DFT results

r2SCAN on HSE06 geometries gives the hydrogen-magnesium pair (H$_{i}$–Mg$_{Hf}$) in monoclinic HfO$_2$ (charge 0, spin 1/2, about C1 symmetry, nucleus: O with 3 Hf at 2.08 to 2.15 Å and 1 O at 2.34 Å, 2.34 Å from the atom with the most spin) (remark: this charge is never the stable one) a ¹⁷O quadrupole coupling constant of -3.71 MHz and a ∫(ρ↑ − ρ↓) dV over the atom's Voronoi cell of 0.253 electrons.

r2SCAN on HSE06 geometries predicts that the copper-boron pair (Cu$_{i}$–B$_{Si}$) in alpha-quartz SiO$_2$ (No. 154) (charge -1, spin 1/2, about C2 symmetry, nucleus: O with 2 Si at 1.59 to 1.65 Å, 3.57 Å from the atom with the most spin, mean of 2 alike) (remark: this charge is never the stable one) has a ¹⁷O quadrupole coupling constant of -5.23 MHz and a ∫(ρ↑ − ρ↓) dV over the atom's Voronoi cell of 0.012 electrons.

r2SCAN on HSE06 geometries gives the hydrogen-carbon pair (H$_{i}$–C$_{Al}$) in alpha-Al$_2$O$_3$ (charge +1, spin 1/2, about C1 symmetry, nucleus: O with 1 C at 1.40 Å and 1 Al at 1.99 Å, 1.4 Å from the atom with the most spin) (remark: this charge is never the stable one) a ¹⁷O quadrupole coupling constant of -8.60 MHz and a ∫(ρ↑ − ρ↓) dV over the atom's Voronoi cell of 0.057 electrons.

r2SCAN on HSE06 geometries predicts that antimony on the hafnium site (Sb$_{Hf}$) in HfZrO$_4$ (No. 7) (polar orthorhombic phase, Hf and Zr in alternate (001) planes, charge -2, spin 1/2, about C1 symmetry, nucleus: O with 2 Zr at 2.11 to 2.16 Å, 1 Hf at 2.19 Å and 1 Sb at 2.36 Å, 5.43 Å from the atom with the most spin) (remark: this charge is never the stable one; a lower, rearranged state exists) has a ¹⁷O quadrupole coupling constant of -0.77 MHz and a ∫(ρ↑ − ρ↓) dV over the atom's Voronoi cell of 0.007 electrons.